formula & space group & system & theory & remark & result \\
\hline
Li$_{3}$Mg & Pm-3m & - & LDA & - & DOS within ~0.4 eV of E$_{F}$ 0.417 states/eV per atom \\
AlAgPdY$_{3}$Mg$_{3}$ & P-6 & - & PBEsol & doubtful & DOS within ~0.4 eV of E$_{F}$ 0.736 states/eV per atom \\
Si$_{5}$C & P2/m & neutral $\mathrm{V_{C}}$, 24-site supercell & r2SCAN & - & DOS within ~0.4 eV of E$_{F}$ 0.177 states/eV per atom \\
Al$_{4}$Pt$_{3}$TiY$_{2}$ & P-4m2 & - & r2SCAN+D3(BJ)-ATM & - & DOS within ~0.4 eV of E$_{F}$ 0.637 states/eV per atom \\
Ni$_{5}$Rh$_{2}$Cr & Pbam & neutral $\mathrm{Rh_{Ni}}$ (site 1 of 3), 32-site supercell & PBEsol & - & DOS within ~0.4 eV of E$_{F}$ 1.462 states/eV per atom \\
AlCu$_{4}$Co$_{3}$ & P3m1 & $\mathrm{Mn_{Cu}}$ (site 3 of 4), x_Mn = 6.25% & r2SCAN & - & DOS within ~0.4 eV of E$_{F}$ 0.514 states/eV per atom; DOS spin polarization near E$_{F}$ -48.95 %; total magnetic moment per cell 25.55 μB; largest single-site spin moment (m$_{max}$) 3.759 μB \\
AlGa$_{4}$Ag$_{3}$Ca$_{2}$ & P-4m2 & neutral $\mathrm{O_{i}}$, 30-site supercell & r2SCAN & - & DOS within ~0.4 eV of E$_{F}$ 0.392 states/eV per atom \\
NbTi$_{3}$N$_{4}$ & Pm-3m & vanadium incorporated on the Nb sublattice, on 1 of 4 sublattice sites & r2SCAN+D3(BJ) & - & DOS within ~0.4 eV of E$_{F}$ 0.456 states/eV per atom \\
MoTa$_{7}$ & R-3m & - & PBEsol & - & DOS within ~0.4 eV of E$_{F}$ 1.117 states/eV per atom \\
Ga$_{6}$Co$_{5}$Fe & C2/m & $\mathrm{Si_{Ga}}$ (next to 6 Co and 2 Fe), on 1 of 12 sublattice sites & SCAN+rVV10 & - & DOS within ~0.4 eV of E$_{F}$ 0.456 states/eV per atom \\
Ni$_{2}$TaTe$_{3}$ & P2$_{1}$/m & - & rVV10 & - & DOS within ~0.4 eV of E$_{F}$ 0.600 states/eV per atom \\
Ni3In2Se2 & R-3m & Te substituting for Se, 1 in 8 & r2SCAN & - & DOS within ~0.4 eV of E$_{F}$ 0.484 states/eV per atom \\
ZnEu & P4/mmm & neutral $\mathrm{V_{Eu}}$, 32-site supercell & PBEsol & - & DOS within ~0.4 eV of E$_{F}$ 2.634 states/eV per atom; DOS spin polarization near E$_{F}$ 3.37 %; total magnetic moment per cell 6.947 μB; largest single-site spin moment (m$_{max}$) 6.824 μB \\
Y6CoCu5 & C2/m & Li substituting for Cu (site 2 of 3), 1 in 10 & r2SCAN & - & DOS within ~0.4 eV of E$_{F}$ 0.668 states/eV per atom \\
Mn$_{5}$O$_{8}$ & R-3m & $\mathrm{Cl_{O}}$ (3-fold site), on 1 of 16 sublattice sites & r2SCAN & doubtful: the cells may differ in a second way, such as a distortion that only some of them made, so their differences needn't come from the stated change & DOS within ~0.4 eV of E$_{F}$ 0.298 states/eV per atom; DOS spin polarization near E$_{F}$ 66.49 %; total magnetic moment per cell 38.99 μB \\
CrW$_{6}$Mo$_{2}$ & Immm & - & PBEsol & - & DOS within ~0.4 eV of E$_{F}$ 0.569 states/eV per atom; ΔH$_{mix}$ relative to Mo$_{8}$Cr (I4/mmm) and W$_{8}$Cr (I4/mmm) -4.749 meV/atom \\
fluorite-type In$_{2}$Pt & - & - & r2SCAN+rVV10 & - & DOS within ~0.4 eV of E$_{F}$ 0.363 states/eV per atom \\
NaCl-type ScSe & - & $\mathrm{I_{Se}}$, on 1 of 16 sublattice sites & r2SCAN+SOC & - & DOS within ~0.4 eV of E$_{F}$ 0.632 states/eV per atom \\
Ir$_{2}$LaGeSi & I4mm & neutral $\mathrm{Ir_{Si}}$, 25-site supercell & r2SCAN & - & DOS within ~0.4 eV of E$_{F}$ 0.385 states/eV per atom \\
L21 Co$_{2}$MnGe & - & $\mathrm{Fe_{Ge}}$, on 1 of 8 sublattice sites & r2SCAN+rVV10 & - & DOS within ~0.4 eV of E$_{F}$ 0.389 states/eV per atom; DOS spin polarization near E$_{F}$ 55.31 %; total magnetic moment per cell 44.04 μB; largest single-site spin moment (m$_{max}$) 3.228 μB \\
Ga$_{4}$Pd$_{3}$Ba & P4/mmm & $\mathrm{Zn_{Ga}}$, on 1 of 16 sublattice sites & HISS & - & DOS within ~0.4 eV of E$_{F}$ 0.344 states/eV per atom \\
VTi$_{6}$Sb$_{2}$ & P-62m & - & PBEsol & - & DOS within ~0.4 eV of E$_{F}$ 1.016 states/eV per atom \\
AgCu$_{3}$Th$_{4}$As$_{4}$O$_{4}$ & I-42m & - & PBEsol & - & DOS within ~0.4 eV of E$_{F}$ 0.052 states/eV per atom; ΔH$_{mix}$ relative to ThCuAsO (P4/nmm) and ThAgAsO (P4/nmm) 13.15 meV/atom \\
Ni$_{4}$TiHf & F-43m & - & PBEsol & - & DOS within ~0.4 eV of E$_{F}$ 1.128 states/eV per atom \\
AlGa$_{4}$La$_{5}$ & P4/mmm & neutral $\mathrm{V_{Ga}}$ (site 1 of 2), 40-site supercell & r2SCAN+D4+SOC & - & DOS within ~0.4 eV of E$_{F}$ 0.637 states/eV per atom \\
In$_{3}$Hf$_{10}$Sb$_{3}$ & P-62m & $\mathrm{Zn_{In}}$, on 1 of 6 sublattice sites & r2SCAN+SOC & - & DOS within ~0.4 eV of E$_{F}$ 0.576 states/eV per atom \\
Ti$_{5}$Ge$_{3}$ & P6$_{3}$/mcm & - & vdW-DF3-opt1 & - & DOS within ~0.4 eV of E$_{F}$ 0.772 states/eV per atom \\
Ir3PtNi4Si8 & Pm & neutral Ni interstitial, 32-atom cell & PBEsol & - & DOS within ~0.4 eV of E$_{F}$ 0.254 states/eV per atom \\
CdYbGe & P31m & neutral $\mathrm{Cd_{Ge}}$ (next to 6 Cd and 3 Yb), 27-site supercell & PBEsol & doubtful & DOS within ~0.4 eV of E$_{F}$ 4.705 states/eV per atom \\
A15 AuTi$_{3}$ & - & $\mathrm{Co_{Au}}$, x_Co = 25% & r2SCAN & - & DOS within ~0.4 eV of E$_{F}$ 1.111 states/eV per atom \\
AlFr$_{2}$Sb$_{2}$ & C2/c & neutral $\mathrm{V_{Al}}$, 30-site supercell & r2SCAN & - & DOS within ~0.4 eV of E$_{F}$ 0.526 states/eV per atom \\
Ta2PdSe6 & C2/m & neutral Ta vacancy, 27-atom cell & rVV10 & - & DOS within ~0.4 eV of E$_{F}$ 0.303 states/eV per atom \\